* cubic VW (space group Fd-3m), (111) biaxial strain, ε = -0.75%: PBEsol+DMFT maximum long-time d-shell magnetic moment in the paramagnetic phase 0.194 μB, largest instantaneous d-electron local moment 1.848 μB, mass enhancement m*/m 1.197